Calculated properties

- Si(100)-(2×1), with one H on each dimer atom, etch step Br2(g) → Br (held as an anion, near the surface but with no covalent bond to it) + Br (on a further Si and a further Si), with the surface's Si-Si parted (the first reaction of Br2 near the Si-Si back bond of (*Si)2(*SiH)SiBr), 1.18 nm² cell: r2SCAN+rVV10 change in the cell's outward dipole (at the transition state, from the surface before the step) -0.55 e Å, change in the cell's outward dipole (with the products adsorbed, from the surface before the step) -0.79 e Å
- H-terminated Si0.5Ge0.5(100)-(2×1) with one H per dimer atom, etch step (*Ge)2(*GeH)SiH + HCl(g) → (*Ge)(*GeH)SiHCl + *GeH (HCl breaking the Si-Ge back bond), site: Si, initial bonds: H 1.49 Å, Ge 2.38 Å, Ge 2.39 Å, Ge 2.45 Å, bond broken: 2.38 Å, cell area: 1.22 nm²: r2SCAN+rVV10 (remark: one random arrangement of the alloy) change in the cell's outward dipole (at the transition state, from the surface before the step) -0.28 e Å, Hirshfeld charge of the reacting Ge atom (at the transition state) 0.08 e, Hirshfeld charge of the reacting Si atom (at the transition state) 0.15 e, Hirshfeld charge of the reacting Cl atom (at the transition state) -0.26 e, Hirshfeld charge of the reacting H atom (at the transition state) -0.04 e, change in the cell's outward dipole (with the products adsorbed, from the surface before the step) -0.15 e Å
- Ge(111), with one H on each top Ge atom, etch step (*Ge)GeF3 + HF(g) + HF(g) → *GeH + GeF4(g) + HF(g) (HF breaking the last Ge-Ge back bond, with a second HF as the proton's relay; once the site has reacted with 2 HF), 1.25 nm² cell: r2SCAN+rVV10 (remark: may include the relief of strain in an etched pit; other bonds change too; the product probably lies well above its usual form) change in the cell's outward dipole (after the step, with any gaseous product gone, from the surface before the step) 0.56 e Å
- hydroxylated monoclinic HfO2(-111), with 2.3 terminal OH, 2.3 bridging OH and 2.3 H2O per nm², reaction O-H* + AlCl3 → O-AlCl2* + HCl (first ligand exchange), 1.31 nm² cell: r2SCAN+rVV10 (remark: other bonds change too) change in the cell's outward dipole (at the transition state, from the surface before the step) -0.74 e Å, highest occupied level of the slab (after the step, with any gaseous product gone, relative to vacuum) -7.15 eV, lowest unoccupied level of the slab (after the step, with any gaseous product gone, relative to vacuum) -2.39 eV, change in the cell's outward dipole (after the step, with any gaseous product gone, from the surface before the step) -0.47 e Å
- hydroxylated α-Al2O3(0001) with 15.3 bridging OH per nm², reaction O-H* + AlH3(NMe3) → O-AlH2(NMe3)* + H2 (first ligand exchange), simulation cell of area 1.37 nm²: r2SCAN+rVV10 change in the cell's outward dipole (after the step, with any gaseous product gone, from the surface before the step) 0.29 e Å